Calculated properties

| Crystal | Symmetry | Method | ⟨ε_2^inter⟩ (800–2500 nm) |
|---|---|---|---|
| Ag8Pd3 | #12 | r²SCAN | 20 |
| SbSe3Te | #11 | r²SCAN+rVV10 | 22 |
| GeMnMo | #139 | r²SCAN | 41 |
| AlMg2P2Ru5 | #127 | r²SCAN | 24 |
| AlTa2Zr | #99 | r²SCAN | 33 |
| Au2MgPd6 | #12 | r²SCAN | 47 |
| CoSn2 | C2/m | r²SCAN | 38 |
| AuNNb2 | #63 | r²SCAN | 41 |
| Ge2Ni4Sc2Si2Zr | #71 | r²SCAN | 26 |
| Nb5P4 | #87 | r²SCAN | 37 |
| Y3Rh3Ga8 | Immm | r²SCAN | 34 |
| Bi4GaSr4 | #137 | r²SCAN+rVV10 | 8.2 |
| GaSe2Sn | #140 | r²SCAN+rVV10 | 6.9 |
| ScCo2Al | P4/mmm | r²SCAN | 19 |
| Ba6IrPt2 | R-3 | r²SCAN | 16 |
| CoMnSb | #129 | r²SCAN | 23 |